DFT results

TiC (Fm-3m), Ca migration by the vacancy mechanism, on Ti's site, paired with a vacancy of Ti
functional: DFT-r2SCAN
remark: this method missed its lab check; an upper bound; a lower path may be missing
activation energy for diffusion with a frozen-in vacancy concentration: 2.90 eV

rocksalt PbSe (#225), copper incorporated on the lead sublattice (Cu_Pb)
functional: DFT-HSE06
remark: this method missed its lab check
highest thermodynamically stable charge state: 0.00 e
minimum stable charge q_min: -1 e

C2H4 on Ge(100)-(2×1) with each dimer atom capped by a single H, molecular adsorbate, areal density 0.78 nm⁻²
functional: r2SCAN+rVV10
remark: at best metastable, as a reacted form is lower in r2SCAN+rVV10
net QTAIM charge of the adsorbate: -0.01 e
vacuum level shift upon adsorption: -0.08 eV

H replacing one Rh atom at a depth of 3.3 Å in Si-terminated RhSi(011) (MnP structure), cell axes b < a < c, H displaced to one side of the vacancy, counting the cost of forming it
functional: RPBE on rescaled rev-vdW-DF2 geometries
remark: the same calculation in rev-vdW-DF2 missed its lab check on pure metals
H-for-Rh substitution energy vs. ½ H2(g) and bulk Rh: 2.83 eV